DFT results

compound	space group	method	remark	net magnetization [μB per atom]
InGaO3 II	-	vdW-DF-cx	-	0.00
trigonal LiCrS2	P-3m1	r2SCAN+rVV10	-	0.00
EuRh3B	Pm-3m	r²SCAN	-	1.11
tetragonal SrAg2Si2	I4/mmm	GGA-PBE	-	0.00
trigonal Ba2TeCl2	P-3m1	r2SCAN+rVV10	-	0.00
cubic NpO2	Fm-3m	HSE	-	1.00
tetragonal Na2CdSiO4	I-4	GGA-PBEsol	-	0.00
ZrNF	P4/nmm	r2SCAN+D4	-	0.00
tetragonal Hf4IrTl	P4/mmm	r²SCAN	-	0.00
Na3LiSi2O6	P21	r2SCAN+rVV10	-	0.00
monoclinic Tl2AlBS4	C2	r²SCAN	-	0.00
monoclinic K3VMo3O13·2H2O	C2/m	r²SCAN	-	0.00
Th3PoO8	Pm-3m	r²SCAN	-	0.00
tetragonal YMgH5	P4/mmm	r²SCAN	-	0.00
rhombohedral K2NaScBr6	R3	r²SCAN	-	0.00
tetragonal LaPdGe	I4_1md	GGA-PBEsol	-	0.00
AlVO4	R-3	r2SCAN+rVV10	-	0.00
full-Heusler Co2TaSn	-	r²SCAN	-	0.75
AcThB2C2	P-1	r²SCAN	-	0.00
orthorhombic TaOsTe4	Pmn2_1	r2SCAN+rVV10	-	0.00
tetragonal HoOCl	P4/nmm	r²SCAN	4f moments left out	0.00
tetragonal Na2Lu8Au9	I4/mmm	r2SCAN+rVV10	-	0.00
Be9Te6Se2Br2	Pmm2	r2SCAN+rVV10	-	0.00
trigonal BaMo2As2	P-3m1	r²SCAN	-	0.00
orthorhombic Tm3Cu4Si4	Immm	r²SCAN	4f moments left out	0.00
orthorhombic Ba5W2O11	Immm	r2SCAN+rVV10	-	0.00
monoclinic LiGdO2	P2_1/m	r²SCAN	-	0.00
hexagonal LaRh6InGe3	P-6m2	r²SCAN	-	0.00
trigonal Ca3Be4Zn2As6	P-3m1	r2SCAN+rVV10	-	0.00
hexagonal Sc3Os3GeSi2	P-62m	r²SCAN	-	0.00
orthorhombic Ba2Y2Pd3Pt	Pmm2	r²SCAN	-	0.00
rhombohedral Zn2ScO2N	R3m	HSE06+D3	-	0.00